crystal, case, functional, remark, result
"Mo(110)-(2×1)-O (θ = 1/2, 3-fold hollow sites)", "C atom (bonded to O and 2 C; one of 2 alike) of intact adsorbed acetylacetone (enol), surface coverage 0.89 nm⁻²", PBEsol ΔSCF on r²SCAN+rVV10 geometries, "its lab check passed, but had no case like this; at best metastable, as a reacted form is lower", BE(C 1s) relative to the Fermi edge with single-line experimental calibration 285.98 eV
clean RuAl(110), "C atom (in C8H24N4Ta; bonded to 3 H and N; one of 8 alike) of reacted Ta(NMe2)5 (split into C8H24N4Ta (on Al and Ru), C2H5N (on Al and Ru) and H (on Ru)), surface coverage 1.00 nm⁻²", r²SCAN ΔSCF on r²SCAN+rVV10 geometries, "its lab check passed, but had no case like this; other products may be lower", BE(C 1s) relative to the Fermi edge with single-line experimental calibration 285.51 eV
"Si(100)-(2×1), with one H on each dimer atom", "C atom (in C5H9O2; bonded to 2 C and O) of reacted acetylacetone (enol) (turned into C5H9O2 (with H from the slab, on Si)), coverage 0.85 per nm²", PBEsol ΔSCF on r²SCAN+rVV10 geometries, other products may be lower, C 1s XPS binding energy referred to the vacuum level of the surface before adsorption and calibrated to a single measured peak 290.65 eV
"dried a-SiO2 with strained, exposed Si atoms and 1.4 free OH groups per nm²", "C atom (in C4F6; bonded to F and 2 C, and to Si of the surface) of reacted hexafluorobutadiene (inserted into a surface Si-O bond), surface coverage 0.69 nm⁻²", PBEsol ΔSCF on r²SCAN+rVV10 geometries, "its lab check passed, but had no case like this; one small patch, and a learned potential made the glass; the surface is metastable, as it has a lower form; other products may be lower", C 1s XPS binding energy referred to the vacuum level of the surface before adsorption and calibrated to a single measured peak 293.29 eV
clean (0001)-oriented α-Al2O3 surface, "C atom (in C4H10Ga; bonded to 3 H and C; C-C 1.54 Å) of reacted GaEt3 (split into C4H10Ga (on Al and O) and C2H5 (on Al)), surface coverage 0.73 nm⁻²", HSE06 ΔSCF on r²SCAN+rVV10 geometries, "its lab check passed, but had no case like this; other products may be lower", C 1s XPS binding energy referred to the vacuum level of the surface before adsorption and calibrated to a single measured peak 290.02 eV
clean Ru(0001), "C atom (in C2H6NSi; bonded to 3 H and N; one of 2 alike) of reacted SiH3(NMe2) (split into C2H6NSi (on Ru) and 3 × H (on Ru)), surface coverage 0.99 nm⁻²", RPBE ΔSCF on r²SCAN+rVV10 geometries, "its lab check passed, but had no case like this; other products may be lower; the hole is probably overscreened in this small cell; a charge-transfer final state, so the main line may lie higher", BE(C 1s) relative to the Fermi edge with single-line experimental calibration 285.82 eV
amorphous HfO2 surface at a coverage of 6.7 OH per nm², "C atom (bonded to 3 H and N; one of 8 alike) of intact adsorbed Zr(NMe2)4, surface coverage 0.84 nm⁻²", PBEsol ΔSCF on r²SCAN+rVV10 geometries, "its lab check passed, but had no case like this; one small patch, and a learned potential made the glass; at best metastable, as a reacted form is lower; a bond of the surface opens", C 1s XPS binding energy referred to the vacuum level of the surface before adsorption and calibrated to a single measured peak 290.29 eV
clean Cu(111), "C atom (bonded to N and 2 C; C-N 1.37 Å, C-C 1.40 to 1.41 Å) of intact adsorbed benzotriazole, surface coverage 1.14 nm⁻²", RPBE ΔSCF on r²SCAN+rVV10 geometries, "its lab check passed, but had no case like this", BE(C 1s) relative to the Fermi edge with single-line experimental calibration 285.70 eV